{"compound": "TaTe3", "space_group": "P2_1/m, #11", "method": "r2SCAN+rVV10", "formation energy per atom [eV/atom]": -0.33}
{"compound": "CsPuGeSe3", "space_group": "P2_1/m, #11", "method": "r2SCAN+rVV10", "formation energy per atom [eV/atom]": -1.29}
{"compound": "CaPd4In6", "space_group": "P-6m2, #187", "method": "DFT-r2SCAN", "formation energy per atom [eV/atom]": -0.57}
{"compound": "C24H24O2S6", "space_group": "P-1, #2", "method": "r2SCAN+rVV10", "formation energy per atom [eV/atom]": -0.07}
{"compound": "Li2In2Te3S", "space_group": "C2", "method": "r2SCAN+rVV10", "formation energy per atom [eV/atom]": -0.83}
{"compound": "Mg2Ag3Ga3", "space_group": "Pmmm, #47", "method": "DFT-r2SCAN", "formation energy per atom [eV/atom]": -0.09}
{"compound": "K2LiTa6O12(PO4)3", "space_group": "P1", "method": "DFT-r2SCAN", "formation energy per atom [eV/atom]": -2.88}
{"compound": "L12-ordered AgAu3", "method": "DFT-r2SCAN", "formation energy per atom [eV/atom]": -0.06}
{"compound": "Ba2AlSe4", "space_group": "P21/m", "method": "r2SCAN+rVV10", "formation energy per atom [eV/atom]": -1.77}
{"compound": "ScRu2B3", "space_group": "Cmcm, #63", "method": "DFT-r2SCAN", "formation energy per atom [eV/atom]": -0.67}
{"compound": "double perovskite La2ZnPtO6", "method": "DFT-r2SCAN", "formation energy per atom [eV/atom]": -2.46}
{"compound": "Ca2Pd2Ga3", "space_group": "C2/m, #12", "method": "DFT-r2SCAN", "formation energy per atom [eV/atom]": -0.72}
{"compound": "MgAg2Ga6", "space_group": "P6/mmm, #191", "method": "DFT-r2SCAN", "formation energy per atom [eV/atom]": 0.08}
{"compound": "RbBiGeSe3", "space_group": "P2_1/m, #11", "method": "r2SCAN+rVV10", "formation energy per atom [eV/atom]": -0.67}
{"compound": "Y2RhIr3", "space_group": "R-3m, #166", "method": "DFT-r2SCAN", "formation energy per atom [eV/atom]": -0.85}
{"compound": "NiCuAu6", "space_group": "I4/mmm, #139", "method": "DFT-r2SCAN", "formation energy per atom [eV/atom]": 0.01}